Simulation summary

When an In dangling bond (back-bonded to two P and one O) near the HfO2/In-terminated InP(001) interface (0.9 Å into the InP from interface 2, the lower cation-terminated (001) face of InP against HfO2, total charge +1, reaction: In-H + H on an anion → bare In + H2) is calculated with HSE (remark: one path at one site in one model; not checked against measurements), the energy of the initial configuration referenced to the lone neutral dangling bond, a free H2 molecule and a hole at the InP VBM is -1.24 eV, the relative TS energy (reference: neutral dangling bond alone + H2 gas + hole at Ev of InP) is -1.15 eV and the product-state energy referenced to the neutral dangling bond alone, gaseous H2 and a hole at the valence band edge of InP is -1.89 eV.
When the band of the symmetric C-H stretch of CH3 bonded to O (one mode per cell) at the reacting site after the step O-H* + Hf(MeCp)2Me(OMe) → O-Hf(MeCp)2(OMe)* + CH4 on OH-terminated α-Al2O3(0001) with 15.3 bridging OH nm⁻² (1.4 nm² cell) is calculated with GGA-PBEsol (remark: the product may have lower forms), the mean length of the bonds involved in the stretch is 1.113 angstrom.
When an In atom (bonded to 6 O; 3.53 Å from the defect) at interstitial H (charge +1; as a hydroxyl; nearest metals Zn at 2.4 Å, In at 2.4 Å, In at 2.7 Å, In at 2.8 Å and In at 3.0 Å) in amorphous InGaZnO_x (In/Ga/Zn molar ratio 4/2/3) is calculated with LAK on r2SCAN geometries (remark: such values missed their lab check, which had only other elements; a learned potential made the glass), the QCC C_Q for In-115 is -172 MHz.
When gaseous Rh(C5Me5)(C2H4) (name: (ethylene)(pentamethylcyclopentadienyl)rhodium) is calculated with B2GP-PLYP-D3(BJ)//ωB97X-D3(BJ) (remark: not checked against measurements), the VIE is 6.28 eV, the IP_ad is 5.98 eV, the vertical EA is 0.34 eV, the electron affinity (adiabatic) is 0.64 eV and the vertical detachment energy of the anion is 1.01 eV.
When gaseous Ta(NtBu)(NEtMe)3 (name: (tert-butylimido)tris(ethylmethylamido)tantalum (TBTEMT)) is calculated with B2GP-PLYP-D3(BJ)//ωB97X-D3(BJ) (remark: not checked against measurements), the VIE is 7.35 eV and the IP_ad is 6.88 eV.
We ran scalar-relativistic LDA on an isolated Ga⁰–Sr⁰ atom pair (lowest electronic state found, relative to the separate atoms) (remark: not checked against measurements) and found that its interaction energy at a separation of 0.25 Å is 11881.3 eV, its interaction energy at a separation of 0.3 Å is 7624.9 eV, its interaction energy at a separation of 0.35 Å is 5110.5 eV, its interaction energy at a separation of 0.4 Å is 3568.3 eV, its interaction energy at a separation of 0.45 Å is 2541.3 eV and its interaction energy at a separation of 0.5 Å is 1860.7 eV.
When dissociative electron attachment to gas-phase FeCl(CO)4 yielding Fe(CO)4⁻ + Cl is calculated with ωB97M-V//ωB97X-D3(BJ) (remark: not checked against measurements), the thermochemical threshold at 0 K is 1.32 eV.
When P at the Σ5 symmetric tilt grain boundary with [001] tilt axis and (310) GB plane in bcc Mo (substituting on the most open Mo site, one solute atom per 0.78 nm²) is calculated with r²SCAN (remark: this method missed its lab check), the E_seg vs. substitutional solute in bulk Mo (E_seg < 0: segregation favored) is -0.95 eV.
When gaseous SiBr(NMe2)3 (name: bromotris(dimethylamino)silane) is calculated with ωB97M-V//ωB97X-D3(BJ), the N 2p contribution to the hole orbital after ionisation without geometry relaxation is 68 %, the H 1s contribution to the hole orbital after ionisation without geometry relaxation is 17 %, the Br 4p contribution to the hole orbital after ionisation without geometry relaxation is 7 %, the C 2p contribution to the hole orbital after ionisation without geometry relaxation is 4 % and the r_rms of the orbital vacated on vertical ionisation is 1.8 angstrom.
When CoSn-type RhPb is calculated with LAK (remark: not checked against measurements; the lattice has imaginary phonons at 295 K in one or more functionals), the (ρ₀λ)_a, constant mean free path is 47.7 ×10⁻¹⁶ Ω m², the (ρ₀λ)_c, constant mean free path is 6.57 ×10⁻¹⁶ Ω m² and the ρλ averaged over directions at constant λ is 15.5 ×10⁻¹⁶ Ω m².
We ran r²SCAN on Zr solute at the Σ7(21-30)[0001] STGB in hcp Ru (one solute atom per 0.61 nm²) (remark: not checked against measurements; the host has moments that may be an artifact) and found that its free surface segregation energy E_seg (bulk Ru substitutional reference, as-cleaved solute site, exothermic negative) is -1.69 eV.
When B_Ga at the (10-10) IDB* inversion domain boundary in gallium(III) nitride (P63mc) (charge 0) is calculated with r²SCAN (remark: not checked against measurements), the segregation energy at the site closest to the fault plane (negative = bound) is -0.182 eV.
When an ordered monolayer of the alkyne C20H38 (R-C≡CH → RCC* + ½ H2, R = octadecyl) on clean Cu(100) single-crystal surface (3.94 molecules per nm², 1 per cell) is calculated with BEEF-vdW on rev-vdW-DF2 geometries (remark: not checked against measurements), the ΔE_rxn per molecule (vs uncoated surface + gas, negative if favourable) is -1.73 eV and the surface work function prior to functionalisation is 4.73 eV.
We ran HSE06 on r2SCAN geometries on a Ga atom (bonded to 5 O; 3.42 Å from the defect) at an O vacancy (charge +2; the missing O was bonded to 3 In and 1 Zn; nearest metals In at 2.2 Å, In at 2.3 Å, In at 2.6 Å, Zn at 2.7 Å and Ga at 3.1 Å) in melt-quenched amorphous InGaZnO4 (quench rate 3 K/ps) (remark: such values missed their lab check; a learned potential made the glass; the sign means little, as η is near 1) and found that its ⁷¹Ga quadrupole coupling constant (C_Q) is 22.6 MHz.
When thermal ALD of CoAl on Al/Co-terminated CoAl(110) from Co2(CO)8, then Al(CH3)3, then H2 (doses: 10 Pa for 2 s then 100 Pa for 10 s then 100 Pa for 10 s, with 5 s purges) is calculated with a mean-field microkinetic model on RPBE//rev-vdW-DF2 (worse than guessing on published processes) (remark: this model missed its lab check; growth from the precursor alone may be false; the model has no sink for the precursor's carbon, so any that stays limits growth; unlimited, CVD-like growth from an endless supply of gas, off the film's composition, with solid C favoured), the net Al gain per ALD cycle at a substrate temperature of 400 °C is 4.6 atoms/nm² and the net Co gain per ALD cycle at a substrate temperature of 400 °C is 160000 atoms/nm².
We ran HSE on Cl on the As site in zinc blende indium(III) arsenide (with the pure elements as reservoirs) (remark: not checked against measurements) and found that its defect formation enthalpy with the Fermi energy at midgap is -0.68 eV, its stable charge state q at midgap EF is 2 e and its formation energy (charge +2, Fermi level at VBM) is -1.10 eV.
We ran r²SCAN on tetragonal ZrO2 (P42/nmc) whose cation sites are 6.25% Y and 6.25% Gd and whose O sites are 3.12% vacant for charge compensation (stress-free, one quasi-random Zr28Y2Gd2O62 cell) (remark: not checked against measurements; the tetragonal cell is distorted, and is tetragonal only on average) and found that its direction-averaged optical permittivity is 4.92.
When a surface Ir atom (bonded to 9 Ir, and to Ti of the adsorbate; 0.1 Å above the adsorbate-free surface's top heavy atom; one of 3 alike) beside the adsorbed product of the step TiCl3* → TiCl2* + Cl* (earlier: TiCl4 dissociates at its bond to Cl) on uncovered (111) face of iridium (coverage 0.98 per nm²) is calculated with PBEsol ΔSCF on r2SCAN+rVV10 geometries (remark: its lab check passed, but had no case like this; the product may have lower forms), the Ir 4f7/2 XPS peak position on a Fermi-referenced binding-energy scale calibrated with one measured line is 60.48 eV and the Ir 4f7/2 CLS relative to the substrate component is -0.32 eV.
We ran r²SCAN on heavily arsenic-doped Si3Ge (P-4m2) with 12.5% germanium-site substitution (1.5×10²¹ cm⁻³) (ordered alloy, periodic array of neutral dopants, at the undoped r2SCAN lattice, no spin-orbit coupling) (remark: the same calculation in HSE06 missed its lab check) and found that its calculated shift in band-gap energy when the undoped host is given as many electrons, balanced by a uniform positive background charge is -0.006 eV.
When Ca2Rh5B4 (Fmmm) (r2SCAN structure, axes a < b < c) is calculated with GGA-PBEsol, the (ρ₀λ)_a, constant mean free path is 17.9 ×10⁻¹⁶ Ω m², the ρ₀λ product along b (constant mean free path approximation) is 19.4 ×10⁻¹⁶ Ω m², the (ρ₀λ)_c, constant mean free path is 16.8 ×10⁻¹⁶ Ω m² and the product of bulk resistivity and electron mean free path ρ0λ (constant λ, conductivity averaged over directions) is 17.9 ×10⁻¹⁶ Ω m².
We ran GGA-PBEsol on wurtzite-type AlN with strontium substituted on 4.17% and tin on 4.17% of the cation sites (stress-free, one quasi-random Al44Sr2Sn2N48 cell, single domain) (remark: the same calculation in r2SCAN+rVV10 missed its lab check) and found that its d33 is 6.9 pm/V, its d31 is -2.8 pm/V, its d15 is -4.0 pm/V and its clamped-film piezoelectric coefficient d33,f along c is 5.01 pm/V.
We ran r²SCAN on a freestanding (110) thin film (t = 1.16 nm) of elemental silver (Fm-3m) (8 atomic layers) (remark: not checked against measurements) and found that its per-atom excess energy E_exc vs. bulk (0 K) is 0.199 eV atom⁻¹ and its effective surface energy γ_eff at 0 K (excess energy per nominal area) is 1.07 J m⁻².
We ran RPBE//r2SCAN+rVV10 on the reaction HBr(g) → HBr(surface, split or whole) on initially clean Si(100)-p(2×2) with buckled dimers after adsorption of 6.8 HBr molecules per nm² (1.18 nm² cell) (remark: r2SCAN+rVV10 missed its lab check on metals; a rebuilt layer, which a real surface needn't reach) and found that its integral reaction energy at this coverage, averaged from zero coverage is -1.30 eV and its coverage-averaged reaction energy, 5.1 nm⁻² → this coverage is -0.18 eV.
We ran GGA-PBEsol on the [11-2]-oriented open step edge on the (111) face of nickel disilicide (fluorite structure, unreconstructed, terrace ending in a whole Si-Ni-Si layer, one layer high, from the vicinal (132) surface with terraces 7.6 Å wide, third lowest-energy edge termination in PBEsol at midway chemical potentials, whose least coordinated atom is Ni with 4 neighbours, with 1 fewer Si atom per period than the crystal and its terraces would have) and found that its reduction in step energy per period due to relaxation is 343 meV, its broken-bond count per step-edge repeat length (terrace contribution subtracted, neighbour cut-off 2.80 Å) is 4, its step-edge repeat length is 6.60 angstrom and its height difference between adjacent terraces is 3.11 angstrom.
When the reaction C2F3O2* + H* → CF3COOH at a full inhibitor layer of CF3COOH (bound by CF3COOH + OH* → C2O2F3* + H2O; 4.2 per nm²) on amorphous HfO2 surface bearing 6.7 OH groups per nm² (1.19 nm² cell) is calculated with r2SCAN+rVV10 (remark: this method missed its lab check on layers' densities and losses; one patch of a glass that a learned potential made), the Ea is 1.66 eV and the overall reaction energy to the desorbed, non-interacting products is 1.73 eV.
We ran r²SCAN on an O atom (bonded to 4 In; 3.57 Å from the defect) at an O vacancy (charge +2; the missing O was bonded to 4 In; nearest metals In at 2.1 Å, In at 2.2 Å, In at 2.9 Å, In at 3.0 Å and In at 3.9 Å) in amorphous-phase In2O3 (remark: not checked against measurements; a learned potential made the glass; without the cell's charged background, about 0.2 eV higher per unit of positive charge; with the core hole its sign may differ) and found that its O 1s binding energy shift without final-state effects, relative to the O average in the defect-free film is 0.60 eV and its defect-induced initial-state shift in the O 1s binding energy of the same atom is -0.19 eV.
We ran GGA-PBEsol on t-phase (P42/nmc) HfO2 with Si dopants on 3.12% of cation sites and non-charge-compensating vacancies on 1.56% of O sites (stress-free, one quasi-random Hf31SiO63 cell) (remark: the same calculation in r2SCAN+rVV10 missed its lab check) and found that its relative energy with respect to the ferroelectric Pca2_1 phase is 39.5 meV per formula unit.
We ran transition-state theory on optB88-vdW//r2SCAN+rVV10 on the reaction MoCl5 → MoCl4* + Cl* at a full inhibitor layer of acetylacetone (enol) (bound by Hacac + OH* → C5H7O2* + H2O; 2.0 per nm²), less one molecule per cell, on amorphous TiO2 surface bearing 4.1 OH groups per nm² (1.46 nm² cell, gas at 10 Pa) (remark: not checked against measurements; from a constrained structure, not a true saddle; one patch of a glass that a learned potential made; the true top may be higher; with estimated vibrations) and found that its log10 of the forward rate constant from the adsorbed state (s⁻¹) at 400 °C is 7.3.
When the gas-phase dissociative ionization e⁻ + BH2(SMe) → BH2 + SMe⁺ + 2 e⁻ is calculated with B2GP-PLYP-D3(BJ)//ωB97X-D3(BJ) (remark: not checked against measurements), the thermochemical threshold at 0 K is 13.80 eV.
When an isolated Mo⁰–W⁰ atom pair (lowest electronic state found, relative to the separate atoms) is calculated with scalar-relativistic MP2 (remark: not checked against measurements; lacks spin-orbit coupling, which matters here; less sure, as one determinant describes the pair poorly), the interaction energy at a separation of 1.2 Å is 71.62 eV, the interaction energy at a separation of 1.3 Å is 38.96 eV and the interaction energy at a separation of 2 Å is -5.073 eV.
When the reaction O-H* + MoO2Cl2 → O-MoO2Cl* + HCl at a full inhibitor layer of (dimethylamino)trimethylsilane (bound by SiMe3(NMe2) + H* → SiC3H9* + C2H7N; 2.7 per nm²), less one molecule per cell, on a-WO3 with 4.1 OH/nm² (W native oxide model) (1.46 nm² cell) is calculated with rev-vdW-DF2//r2SCAN+rVV10 (remark: not checked against measurements; one patch of a glass that a learned potential made), the ΔE‡ relative to the separated reactants is 0.79 eV, the surface reaction barrier starting from the adsorbed state is 1.39 eV, the transition-state energy difference between the inhibited and uninhibited surfaces (inhibited − uninhibited, each at its best site) is 0.90 eV, the adsorbed-product state energy with respect to the isolated reactants is 0.44 eV and the reaction energy including product desorption, relative to the separated reactants is 0.74 eV.
We ran B3LYP-D4/C-PCM on the first transition state in the aqueous cleavage of the Si-C bond of Si(OH)3-CH2SiH3 (a cluster model of SiC or SiCO) by acid hydrolysis with H3O⁺ (6 further explicit waters, etchant at 1 mol/L, direct path with no adduct; at this point: H transfer) and found that its Si–C distance to the leaving group is 1.934 angstrom and its magnitude of the unstable-mode frequency is 1190 cm^-1.